Calculated properties

Task: estimate the MACE-MPA-0 (machine-learned potential) result for MgAg2GeO4 in I-4.
Answer: lowest zone-center optical phonon frequency (negative if imaginary) 29.38 cm⁻¹

Q: What does DFT-r2SCAN give for Be2ZnCdSe4 in Pm?
A: The average electron effective mass is 0.20 mₑ.

Q: What does PET-MAD-S 1.6 (machine-learned potential) give for HgNa2SSe3Sn in Cm?
A: The volume per atom is 29.8 Å³ per atom.

Q: What does DFT (LDA) give for HfSnZr in I4mm (in the unit cell of HfNbSn)?
A: The electronic density of states near the Fermi level (within about 0.2 eV) is 0.728 states/eV per atom and the average electron speed at the Fermi level is 3.132 10⁵ m/s.

Q: What does DFT-PBEsol give for GaZn3 in R-3m?
A: The electron-phonon resistivity at 300 K is 6.8 μΩ·cm.

Task: estimate the r²SCAN+rVV10 result for Mn4PtTa in F-43m.
Answer: E_f 0.03 eV per atom

Q: What does DFT (LDA) give for Ag2CdGeTe4 in I-42m?
A: The volume per atom is 30.2 Å³ per atom.

Task: estimate the DFT-PBEsol result for As3Ga2In2Sb in P3m1.
Answer: elastic stiffness c33 120.1 GPa, elastic stiffness c44 24.06 GPa, Poisson's ratio (Voigt–Reuss–Hill average) 0.280, empirical Vickers hardness estimate 4.410 GPa, polycrystalline P-wave velocity 4.158 km s⁻¹ and transverse acoustic velocity vT in polycrystalline form 2.299 km s⁻¹

Q: What does vdW-DF3-opt2 give for Br4SSeSr4 in C2/m?
A: The E_f is -2.34 eV per atom.

Task: estimate the DFT-PBEsol result for Sc2VZn in P4/mmm (in the unit cell of Sc2NbZn).
Answer: electronic density of states near the Fermi level (within about 0.2 eV) 1.213 states/eV per atom

Q: What does SG4 give for Pb3SrNb2O9 in P-3m1?
A: The average electron effective mass is 0.51 mₑ.

Task: estimate the MACE-MPA-0 (machine-learned potential) result for Be3CdS3Se in Pmm2 (remark: without LO-TO splitting).
Answer: highest Γ-point phonon frequency 570 cm⁻¹

Q: What does MACE-MPA-0 (machine-learned potential) give for CdCuInMgSe4 in Cm?
A: The incompressibility is 43 GPa.

Q: What does DFT-PBEsol give for B2W3 in P4/mbm?
A: The electronic density of states near the Fermi level (within about 0.2 eV) is 0.403 states/eV per atom, the VRH shear modulus G is 191.0 GPa, the Hill-averaged Young's modulus is 485.0 GPa, the elastic stiffness c11 is 602.2 GPa, the elastic stiffness c12 is 196.6 GPa and the elastic stiffness c13 is 250.9 GPa.

Task: estimate the PET-OMAD-S (machine-learned potential) result for AsBaPRu2 in I4mm.
Answer: lowest zone-center optical phonon frequency (negative if imaginary) 83.01 cm⁻¹

Task: estimate the DFT (LDA) result for Sr2Ag6Al3Ga in P-6m2 (remark: doubtful: it includes the strain energy of another functional's geometry).
Answer: mixing energy relative to SrAg3Ga2 and SrAg3Al2 in the P6/mmm structure 0.141 meV/atom